1. surface-fluorinated rutile-type SnO2(110) with an areal F density of 9.3 nm⁻², reaction Sn* + pyridine(g) → Sn(py)* (py = pyridine) at a top Sn atom (originally bonded to 5 O and 1 F), 1.29 nm² cell: r²SCAN+rVV10 (remark: not checked against measurements; a state may be metastable; sensitive to the slab's thickness) reaction energy of the ligand's uptake 0.33 eV
2. Si3H8 on Ni/Si-terminated NiSi(111) with 8.6 preadsorbed CO per nm², 1.16 nm² cell: optB88-vdW//rev-vdW-DF2 (remark: the same calculation in rev-vdW-DF2 missed its lab check on clean surfaces; the surface itself rearranges) adsorption energy (negative if bound) -0.62 eV
3. α-Al2O3(1-102) (initially bare) at a coverage of 6.6 HF/nm², removal of one surface atom as H2O(g), 1.22 nm² cell: rev-vdW-DF2//r²SCAN+rVV10 (remark: not checked against measurements; an upper bound) removal energy (at the easiest site found, with any ligands taken from the surface) 2.62 eV
4. clean iridium (111) surface, ordered monolayer of the alkyne C12H5F17 (R-C≡CH → RCC* + ½ H2, R = 1H,1H,2H,2H-perfluorodecyl), 3.14 molecules per nm², 2 per cell: r²SCAN+rVV10 on rev-vdW-DF2 geometries (remark: not checked against measurements) work function of the uncoated surface 5.65 eV
5. bilayer of a-Al2O3 on top of a-InGa3Zn2O8, Zn atom (bonded to 4 O at 1.89 to 2.02 Å; 2.6 Å from the defect's centre; 5.6 Å into the amorphous InGa3Zn2O8 from the interface) at an O vacancy (charge +2; 6.5 Å into the amorphous InGa3Zn2O8 from the interface) in a stack: HSE06 ΔSCF (remark: atoms' shifts narrowly missed their lab check; one small model of the interface; includes a wider rearrangement of the stack; atoms move off their sites) core-level Zn 2p binding-energy shift (relative to the mean line inside the amorphous InGa3Zn2O8 without the defect) 1.18 eV
6. CH2NC* → CH2* + CN* on the Si/Ti-terminated C54-TiSi2(131) surface, indexed with a < b < c: r²SCAN+rVV10//rev-vdW-DF2 (remark: not checked against measurements) reaction energy (each species adsorbed separately) -0.95 eV
7. hydroxylated monoclinic HfO2(-111), with 2.3 terminal OH and 2.3 bridging OH per nm², I atom (bonded to Ti, and to Hf of the surface; one of 3 alike) of intact adsorbed TiI4, coverage 0.76 per nm²: HSE06 ΔSCF on r²SCAN+rVV10 geometries (remark: its lab check passed, but had no case like this; a bond of the surface opens) core-level I 3d5/2 binding energy (from the vacuum level of the adsorbate-free surface, calibrated to one measured line) 624.62 eV
8. rutile magnesium fluoride (space group P4_2/mnm), Au_Mg: DD-RSH-CAM (remark: a further charge may be stable; the carriers may be the host's own; a charge may not be stable; this method missed its lab check) highest stable charge 2 e
9. solid Hf(C5Me5)2H2, molecular crystal, space group P21212, 8 formula units per primitive cell, hypothetical packing copied from the Zr analogue: PBE0-D4//rev-vdW-DF2 (remark: the same calculation in rev-vdW-DF2 missed its lab check on differences between like compounds) static sublimation energy (no vibrations) 100.6 kJ/mol, sublimation enthalpy at 298 K (estimated as the static energy minus 2RT) 95.7 kJ/mol, D4 dispersion part of the static sublimation energy 114.6 kJ/mol
10. single In adatom on bare CoSi2(111), ending in a Si-Co-Si trilayer: transition-state theory on RPBE with r²SCAN+rVV10's prefactor (remark: the same calculation in r2SCAN+rVV10 missed its lab check on barriers; the saddle is unconfirmed) rate per path of hopping in the easiest direction (25 °C) 4.8e+06 s⁻¹, rate per path of hopping in the easiest direction (100 °C) 7e+07 s⁻¹, rate per path of hopping in the easiest direction (250 °C) 1.5e+09 s⁻¹, rate per path of hopping in the easiest direction (400 °C) 7.8e+09 s⁻¹
11. orthorhombic Ru2Si (ruthenium silicide) (space group Pnma), O substituting for Ru in an off-center position, the 4c Ru site whose nearest neighbor is Si at 2.44 Å: DFT-r2SCAN (remark: not checked against measurements) formation energy relative to that of O's most stable site (extreme Ru-rich limit, where a native defect costs no energy) 0.78 eV, formation energy relative to that of O's most stable site (extreme Si-rich limit, where a native defect costs no energy) 0.19 eV, formation energy relative to that of O's most stable site (chemical potentials midway between their two extremes) 0.44 eV
12. hexagonal La2O3, clean (0001) surface, ordered monolayer of C6H6O (R-OH → RO* + H*, R = phenyl, H* on a surface anion), 2.99 molecules per nm², 2 per cell: BEEF-vdW on rev-vdW-DF2 geometries (remark: not checked against measurements; includes a rearrangement of the surface) reaction energy per molecule (from the uncoated surface and the gas, negative if favourable) -1.39 eV
13. bare Co(0001), surface Co atom (bonded to 9 Co, and to Cl of the adsorbate; 0.1 Å above the adsorbate-free surface's top heavy atom; one of 10 alike) beside reacted GeCl4 (split into Ge (on Co) and 4 × Cl (on Co)), coverage 1.19 per nm²: r²SCAN+rVV10 (remark: other products may be lower) shortest bond length Co-Co 2.39 Å, longest bond length Co-Co 2.49 Å, bond length Co-Cl (to the adsorbate) 2.34 Å
14. amorphous In-Ga oxide (In:Ga = 2:1), O atom (bonded to 3 In and 1 Ga; to 2 In and 1 Ga without the defect; 2.97 Å from the defect) at interstitial H (charge -1; as H on metal; nearest metals In at 1.9 Å, In at 1.9 Å, Ga at 2.6 Å, In at 3.2 Å and Ga at 3.3 Å): LAK on r²SCAN geometries (remark: such values missed their lab check; a learned potential made the glass; usually not the lowest form at this charge; includes a lasting rearrangement of the glass) quadrupole coupling C_Q of ¹⁷O -2.01 MHz
15. β-Si3N4(0001) with 6.0 NH2 and 6.0 NH per nm², band of the Si-N stretch of NH bonded to Ru and Si (one mode per cell) at the reacting site after the step N-H* + Ru(EtCp)(dmpd) → N-Ru(EtCp)* + Hdmpd (dmpd = 2,4-dimethylpentadienyl), 1.5 nm² cell: r²SCAN+rVV10 (remark: the product may have lower forms) mean length of the stretching bonds 1.702 Å, Cartesian force constant between the bond's two atoms (along the bond) 22.0 eV/Å², share of the named motion in the band 56 %
16. gas-phase ion-pair formation e⁻ + GaMe3(thf) → GaMe3⁻ + THF⁺ + e⁻, thf: tetrahydrofuran: r²SCAN-D4//ωB97X-D3(BJ) (remark: not checked against measurements) thermochemical threshold energy at 0 K 9.59 eV
17. the gas-phase dissociation BMe2Ph → BMePh + CH3: r²SCAN-D4//ωB97X-D3(BJ) (remark: not checked against measurements) bond dissociation energy at 0 K 4.07 eV
18. bare InN(10-10) surface, reaction N2H4(g) → NH2* + NH2* (dissociative adsorption; NH2 goes to the N atom and NH2 to the In atom) at two bonded surface atoms (bare In and bare N), 1.61 nm² cell: r²SCAN+rVV10 (remark: not checked against measurements) adsorption energy before reaction (negative if bound) -1.92 eV, reaction energy (from the separated reactants to the product) -2.18 eV
19. a rearranged form of hydroxylated tetragonal SrTiO3(001), SrO-ended, with OH that bridge two Sr and lattice OH, after replacing 5.0 OH per nm² by F, 1.21 nm² cell: r²SCAN+rVV10 mean Bader charge before the modification (surface Sr bonded to 1 F of the added atoms) 1.63 e, mean Bader charge after the modification (surface Sr bonded to 1 F of the added atoms) 1.65 e, mean length of the intact back bonds to O before the modification (surface Sr bonded to 1 F of the added atoms) 2.613 Å, mean length of the intact back bonds to O after the modification (surface Sr bonded to 1 F of the added atoms) 2.636 Å
20. amorphous In-Ga-Zn oxide (In:Ga:Zn = 2:1:3), O atom (bonded to 2 In, 1 Ga and 1 Zn; to 2 In and 1 Zn without the defect; 2.85 Å from the defect) at interstitial H (charge +1; as a hydroxyl; nearest metals Zn at 2.4 Å, Zn at 2.5 Å, In at 2.5 Å, Ga at 2.7 Å and In at 2.7 Å): HSE06 on r²SCAN geometries (remark: such values missed their lab check; a learned potential made the glass; includes a lasting rearrangement of the glass) quadrupole coupling C_Q of ¹⁷O -2.48 MHz
21. orthorhombic (Pca2_1) HfO2(001) ferroelectric capacitor with Ti-terminated TiN(111) electrodes at zero bias, 8 cation planes thick, rock-salt TiN strained to fit the film, abrupt single-domain model, polarization counted from cubic fluorite, with 1/2 O added for each outermost cation at its top interface, polarized toward the top interface: PBEsol on r²SCAN+rVV10 geometries (remark: not checked against measurements) shift of the top interface's electron barrier from the stoichiometric interface's -0.32 eV
22. bare Cu(111) surface, C atom (bonded to O and Co; one of 2 alike) of intact adsorbed dicobalt hexacarbonyl tert-butylacetylene, coverage 0.67 per nm²: r²SCAN ΔSCF on r²SCAN+rVV10 geometries (remark: not checked against measurements; partly dissociated, with a bond stretched by over 18%) core-level C 1s binding-energy shift (relative to C bonded to O and Co in gaseous CCTBA, a mean over 6 such atoms, after adding the adsorbate-free surface's work function) -2.24 eV, initial-state part of the C 1s shift (relative to C bonded to O and Co in gaseous CCTBA, a mean over 6 such atoms, after adding the adsorbate-free surface's work function) -0.04 eV, final-state (screening) part of the C 1s shift (relative to C bonded to O and Co in gaseous CCTBA, a mean over 6 such atoms, after adding the adsorbate-free surface's work function) -2.20 eV
23. amorphous gallium-zinc oxide (1:2 Ga:Zn), O atom (bonded to 2 Ga and 1 Zn; 3.84 Å from the defect) at an O vacancy (charge 0; the missing O was bonded to 1 Ga and 2 Zn; nearest metals Ga at 1.5 Å, Zn at 1.5 Å, Zn at 1.9 Å, Ga at 3.0 Å and Zn at 3.3 Å): DFT-r2SCAN (remark: such values missed their lab check; a learned potential made the glass) quadrupole coupling C_Q of ¹⁷O 4.52 MHz, field-gradient asymmetry η 0.53
24. amorphous indium-zinc oxide (5:1 In:Zn), O atom (bonded to 2 In and 1 Zn; to 2 In and 2 Zn without the defect; 1.55 Å from the defect) at an O vacancy holding two H (charge +2; as one H on metal and a hydroxyl; the missing O was bonded to 2 In and 1 Zn; nearest metals Zn at 1.9 Å, In at 2.3 Å, In at 2.5 Å, Zn at 2.7 Å and In at 3.4 Å): HSE06 on r²SCAN geometries (remark: such values missed their lab check; a learned potential made the glass) quadrupole coupling C_Q of ¹⁷O -4.16 MHz
25. amorphous indium-gallium oxide (1:2 In:Ga), Ga atom (bonded to 4 O; to 5 O without the defect; 2.53 Å from the defect) at an O vacancy holding two H (charge +2; as one H on metal and a hydroxyl; the missing O was bonded to 1 In and 2 Ga; nearest metals Ga at 1.9 Å, In at 2.2 Å, Ga at 2.5 Å, Ga at 2.8 Å and Ga at 3.6 Å): DFT-r2SCAN (remark: such values missed their lab check; a learned potential made the glass) quadrupole coupling C_Q of ⁷¹Ga 31.2 MHz, field-gradient asymmetry η 0.39
26. gaseous Ni(EtCp)H, name: (ethylcyclopentadienyl)hydridonickel: binary-encounter-Bethe (BEB) theory on G0W0 levels//ωB97X-D3(BJ) (remark: not checked against measurements) electron-impact ionization rate coefficient (Maxwellian electrons, kT = 2 eV) 6.8e-16 m³/s, electron-impact ionization rate coefficient (Maxwellian electrons, kT = 3 eV) 4.8e-15 m³/s, electron-impact ionization rate coefficient (Maxwellian electrons, kT = 5 eV) 2.8e-14 m³/s, electron-impact ionization rate coefficient (Maxwellian electrons, kT = 10 eV) 1.4e-13 m³/s
27. NaCl-type ZnO with 16.7% Li and 16.7% Y substitution on the cation sublattice, stress-free, one quasi-random Zn32Li8Y8O48 cell: r²SCAN+rVV10 (remark: this method missed its lab check) energy relative to the wurtzite phase -0.2 meV per formula unit
28. interstitial O near the Al2SiO5/GaN(0001) interface, 4.6 Å into the amorphous Al2SiO5 from interface 2, the N face, (000-1), of GaN against Al2SiO5, bonded to 2 Al + 1 O at charge 0, bonded to 2 Al at charge -2: DFT-HSE06 (remark: one site in one model; its depth differs with its charge) net spin moment (charge state -1) 1 μB, length of the O atom's shortest bond, to Al (charge state -1) 1.785 Å, intrinsic atomic orbital (IAO) charge of the O atom (charge state -1) -0.55 e, largest Hirshfeld spin of one atom, on O (charge state -1) 0.71 μB
29. cubic aluminum arsenide (AlAs) (space group F-43m), Al PKA, bonded to 4 As, 144-atom cell at 0 K, kicked along [-1 -0.72 0.65], 11° from pointing at a bonded neighbour, on a line that passes 0.5 Å from the As atom 2.4 Å ahead, one trajectory after a recoil of 22.6 eV: r²SCAN molecular dynamics kinetic energy of the struck atom (at 3.56 fs) 21.01 eV, kinetic energy of the struck atom (at 5.43 fs) 18.09 eV, kinetic energy of the struck atom (at 7.48 fs) 12.54 eV, kinetic energy of the struck atom (at 11.64 fs) 2.29 eV, kinetic energy of the struck atom (at 17 fs) 6.07 eV, kinetic energy of the struck atom (at 25.15 fs) 5.58 eV
30. tetragonal polymorph of HfO2 (P42/nmc) with 9.38% of its cation sites taken by Y and 9.38% by V, stress-free, one quasi-random Hf26Y3V3O64 cell: HSE06 on r²SCAN+rVV10 geometries (remark: not checked against measurements) highest filled level relative to the polar Pca21 phase's (aligned at the anions) 0.07 eV, lowest empty level relative to the polar Pca21 phase's (aligned at the anions) 0.25 eV
31. gas-phase formation of Al(CH3CH2O)F2 and HF from AlF3 and CH3CH2OH by protonolysis: ωB97X-D3(BJ) Al-F distance (reacting bond in the first reactant) 1.64 Å, Al-F Mayer bond order (reacting bond in the first reactant) 1.15, Hirshfeld charge on the Al in the first reactant 0.86 e, H-O distance (reacting bond in the second reactant) 0.96 Å, H-O Mayer bond order (reacting bond in the second reactant) 0.98
32. TaSi2 (space group P6222), free-standing 0.58 nm diameter [10-10] nanowire, 15 atoms per repeat, as Ta5Si10, 300 K, current along the wire: PBEsol + non-self-consistent spin-orbit coupling on rescaled r²SCAN geometries (remark: not checked against measurements; partly reconstructed from the ideal cut) ballistic conductance 1.75 G₀, ballistic conductance per cross-sectional area 0.521 ×10¹⁵ S/m², ratio to the bulk's ballistic conductance per area 1.45, ratio to the bulk's conductivity (at the same constant relaxation time) 1.73